Computed values

(AsCl3)2(Cl2)2(Br2Cl2) (P-1, No. 2) / PBE+D3 / net magnetization: 0.00 μB per atom
WAl4 (Cm, No. 8) / DFT (r2SCAN) / net magnetization: 0.00 μB per atom
Cs2LiAlF6 (Fm-3m, No. 225) / DFT (r2SCAN) / net magnetization: 0.00 μB per atom
Gd3BSb (Pm-3m, No. 221) / DFT (r2SCAN) / net magnetization: 4.38 μB per atom
KBaIrP2 (Cmcm, No. 63) / DFT (PBE) / net magnetization: 0.00 μB per atom
LiNiNbO4 (C2/m, No. 12) / r²SCAN+U / net magnetization: 0.00 μB per atom
HgPdS2 (I41/a, No. 88) / r²SCAN+rVV10 / net magnetization: 0.00 μB per atom
KRu2Ge2 (Fddd, No. 70) / DFT (r2SCAN) / net magnetization: 0.00 μB per atom
ZnMn2F6 (C2/m) / DFT (PBE) / net magnetization: 0.56 μB per atom
CuCoO3 (R-3) / DFT (r2SCAN) / net magnetization: 0.00 μB per atom
Al3CrV2O12 (C2/m) / DFT (r2SCAN) (remark: the magnetic order is undecided) / net magnetization: 0.06 μB per atom
Sn4As3 (R-3m, No. 166) / r²SCAN+rVV10 / net magnetization: 0.00 μB per atom
W5Sb2S11Br2 (P1, No. 1) / DFT (PBE) / net magnetization: 0.00 μB per atom
Mn2SeS (R-3m, No. 166) / hybrid DFT (HSE06) / net magnetization: 0.00 μB per atom
TbAl3(BO3)4 (R32) / DFT (PBE) (remark: 4f moments left out) / net magnetization: 0.00 μB per atom
MoSeI (F-43m, No. 216) / r²SCAN+rVV10 / net magnetization: 0.00 μB per atom